Crystal	Case	Theory	Remark	⁷¹Ga quadrupole coupling constant (C_Q) [MHz]
non-crystalline Ga-Zn oxide of metal composition Ga:Zn = 2:1	Ga atom (bonded to 5 O; to 4 O without the defect; 2.21 Å from the defect) at an O vacancy holding one H (charge -1; as H on metal; the missing O was bonded to 2 Ga and 1 Zn; nearest metals Ga at 1.4 Å, Zn at 1.5 Å, Ga at 2.1 Å, Zn at 3.1 Å and Ga at 3.3 Å)	LAK on r2SCAN geometries	such values missed their lab check; a learned potential made the glass; metals trap two of the electrons, and in HSE06 such forms are almost never as stable as charge +1	-16.6